DFT results

[DFT (PBEsol)] tetragonal Ti4NiZn [P4/mmm] (remark: without LO-TO splitting): highest Γ-point phonon frequency = 307 cm^-1
[PET-OMAD-S (machine-learned potential)] tetragonal Y5RhAu4 [P4/mmm] (remark: without LO-TO splitting): highest Γ-point phonon frequency = 183 cm^-1
[DFT (PBEsol)] orthorhombic CaPtGa2 [Cmcm] (remark: without LO-TO splitting): highest Γ-point phonon frequency = 233 cm^-1
[DFT (PBEsol)] MnPd3Al4 [P4/mmm] (remark: without LO-TO splitting): highest Γ-point phonon frequency = 326 cm^-1
[DFT (PBEsol)] cubic RhIn2 [Fm-3m] (remark: without LO-TO splitting): highest Γ-point phonon frequency = 168 cm^-1
[EAM (force field)] Mg2PdAu6 [C2/m] (remark: without LO-TO splitting): highest Γ-point phonon frequency = 349 cm^-1
[DFT (PBEsol)] SrCuMnGe2 [I-4m2] (remark: without LO-TO splitting): highest Γ-point phonon frequency = 250 cm^-1
[PET-OMAD-S (machine-learned potential)] monoclinic InAlTe3 [Cc] (remark: without LO-TO splitting): highest Γ-point phonon frequency = 342 cm^-1
[EAM (force field)] tetragonal WMoPt4 [P4/mmm] (remark: without LO-TO splitting): highest Γ-point phonon frequency = 181 cm^-1
[DFT (PBEsol)] KLiPdCl6 [P312] (remark: without LO-TO splitting): highest Γ-point phonon frequency = 350 cm^-1
[r2SCAN meta-GGA] tetragonal WCoNi2 [I4/mmm] (remark: without LO-TO splitting): highest Γ-point phonon frequency = 277 cm^-1
[DFT (PBEsol)] trigonal Ca2MgIn6 [P-3m1] (remark: without LO-TO splitting): highest Γ-point phonon frequency = 287 cm^-1